Simulation summary

[BEEF-vdW] 2H-TaSe₂, carbon incorporated on the selenium sublattice, 1 in 16: substitution energy = 2.13 eV
[PET-MAD-S 1.6 (machine-learned potential)] PtPdGe₄ (R3̄m), gold incorporated on the platinum sublattice, 1 in 4: substitution energy = 1.47 eV